DFT results

* IrPtNi2Al4 (space group I4mm), (100) surface, 4.1 Å film: PBEsol surface formation energy 1.92 J/m2
* (110) monoclinic In8Sn3 surface (space group C2/m), thickness t = 8.7 Å: r2SCAN surface formation energy 0.30 J/m2
* (100) tetragonal LaAgGa2Al surface (space group I-4m2), thickness t = 6.4 Å: SevenNet-0 (machine-learned potential) surface formation energy 0.89 J/m2
* Ti4TaAl5 (space group P2/m), (110) surface, 7.7 Å film: r2SCAN surface formation energy 2.20 J/m2
* (110) cubic Mg2NiAg surface (space group Fm-3m), thickness t = 4.5 Å: HSE06 (remark: doubtful: it includes the strain energy of another functional's geometry) surface formation energy 0.95 J/m2
* (100) orthorhombic MgHg2S3 surface (space group Cmc21), thickness t = 6.1 Å: PBEsol surface formation energy 0.25 J/m2
* (10-10) trigonal FrRb2Br3 surface (space group P-3m1), thickness t = 4.3 Å: HSE06 surface formation energy 0.20 J/m2
* (110) tetragonal Ti2WCu surface (space group P4/mmm), thickness t = 4.5 Å: PBEsol surface formation energy 2.27 J/m2
* (11-20) hexagonal ordered W0.75Mo0.25C surface (space group P-6m2), thickness t = 7.2 Å: PET-OMAD-S (machine-learned potential) surface formation energy 3.92 J/m2
* (001) orthorhombic FeCo5Ga6 surface (space group Immm), thickness t = 12.0 Å: HISS (remark: doubtful: it includes the strain energy of another functional's geometry) surface formation energy 2.12 J/m2
* IrCo2AgAl4 (space group R-3m), (11-20) surface, 6.3 Å film: SevenNet-l3i5 (machine-learned potential) surface formation energy 1.44 J/m2
* HfNbIn (space group I4mm), (110) surface, 17.5 Å film: HSE06 (remark: doubtful: it includes the strain energy of another functional's geometry) surface formation energy 1.87 J/m2
* RbMgSbBr6 (space group P312), (11-20) surface, 10.6 Å film: r2SCAN surface formation energy 0.15 J/m2
* (0001) rhombohedral V3Ru2Fe2 surface (space group R-3m), thickness t = 17.7 Å: PBEsol surface formation energy 3.07 J/m2
* Lu2Ge2O7 (space group C2/m), (110) surface, 5.4 Å film: r2SCAN surface formation energy 1.18 J/m2
* (100) orthorhombic ruthenium monoboride surface (space group Immm), thickness t = 8.7 Å: MACE-MPA-0 (machine-learned potential) surface formation energy 2.54 J/m2